{"compound": "triclinic La3YCu4S4Te4", "space_group": "P1", "method": "PBEsol", "polycrystalline P-wave velocity [km/s]": 4.273, "speed of sound (shear waves, polycrystal) [km/s]": 2.373, "θD from elastic constants [K]": 280.2}
{"compound": "In10AlGaP12", "space_group": "Cm", "method": "PET-OMat-S (machine-learned potential)", "polycrystalline P-wave velocity [km/s]": 4.897, "speed of sound (shear waves, polycrystal) [km/s]": 2.744, "θD from elastic constants [K]": 309.2}
{"compound": "HgAlGaTe2Se2", "space_group": "P1", "method": "PBEsol", "polycrystalline P-wave velocity [km/s]": 3.092, "speed of sound (shear waves, polycrystal) [km/s]": 1.747, "θD from elastic constants [K]": 189.3}
{"compound": "rhombohedral CoNi3", "space_group": "R-3m", "method": "PBEsol", "polycrystalline P-wave velocity [km/s]": 6.425, "speed of sound (shear waves, polycrystal) [km/s]": 3.496, "θD from elastic constants [K]": 532.0}